Crystal & Space group & Theory & Result \\
\hline
Si2C3 & C2/m & r2SCAN meta-GGA & volume 10 Å³ per atom \\
Ta2MnVPt4 & Cmmm & HSE06 hybrid DFT & formation energy -0.7 eV per atom \\